Computed values

CrVO4-type indium(III) phosphate [Cmcm, #63], Zn_In defect by r2SCAN with HSE06 band edges (remark: further charges may be stable) => unpaired electrons (charge 0) 1, unpaired electrons (charge -1) 0.00
GeO6S2 [P2_1/c, #14], N_O defect, on the 4e position, fractional coordinates 0.28, 0.17, 0.97 by r2SCAN with HSE06 band edges => transition level above valence band (0/-1) 3.01 eV, transition level below conduction band (0/-1) 2.06 eV